Simulation summary

Within HISS, N on O's site in monoclinic HfO2 in P21/c (on the O site with 3 Hf neighbours at a mean 2.08 Å, net spin 0 μB at charge +1 and 1 μB at charge 0) (remark: one charge is never the lowest (negative U); a lower electronic state was found; one vibration describes it poorly; the host also self-traps holes; from an extrapolated curve; such barriers missed their lab check, and real ones can be far lower) is found to have a Marcus capture barrier (hole capture at charge 0) of 0.15 eV.